{"compound": "TiV2O7", "space_group": "C2/c", "system": "(10-1) surface", "method": "r2SCAN+U+rVV10", "specific surface energy [J/m²]": 0.7}
{"compound": "RuDySi", "space_group": "Pnma", "method": "DFT-r2SCAN", "bulk modulus K [GPa]": 141}
{"compound": "WFeN2", "space_group": "P6_3mc", "method": "DFT-r2SCAN", "atomic volume [A^3/atom]": 10}
{"compound": "W6Ta2Sc5LiRb2O32", "space_group": "P2", "method": "DFT-HSE06", "E_form [eV per atom]": -2.7}
{"compound": "Au3AgCu4", "space_group": "I4/mmm", "method": "DFT-r2SCAN", "E_form [eV per atom]": 0.0}
{"compound": "Al3YC3", "space_group": "R3m", "method": "r2SCANh", "E_form [eV per atom]": -0.4}
{"compound": "HfGe", "space_group": "Fm-3m", "method": "DFT-r2SCAN", "E_form [eV per atom]": -0.7}
{"compound": "Al16Zn8Li16Se37S2", "space_group": "P1", "method": "DFT-r2SCAN", "calculated smallest direct band-gap energy E_g,dir [eV]": 2.77, "calculated band gap in the presence of spin-orbit coupling [eV]": 2.73}
{"compound": "(112) In2PtLa surface", "space_group": "Cmcm", "method": "DFT-r2SCAN", "specific surface energy [J/m²]": 0.9}
{"compound": "Ca2BaCsSiAs", "space_group": "P4/nmm", "method": "DFT-r2SCAN", "E_form [eV per atom]": -0.8}
{"compound": "Rh2SiAs", "space_group": "Pmn21", "system": "(101) surface, slab: large", "method": "DFT-r2SCAN", "H adsorption energy (r2SCAN) [eV]": -0.63, "S adsorption energy (r2SCAN) [eV]": -0.94, "r2SCAN-calculated ΔΔE_ads(H − S) [eV]": 0.31}
{"compound": "Ti3Si4Se", "space_group": "I-4m2", "method": "DFT-r2SCAN", "mass density [g/cm^3]": 4.59, "energy relative to competing phases [meV per atom]": 11, "E_coh per atom [eV per atom]": 5.15, "density of states at the Fermi level [per eV per atom]": 0.29}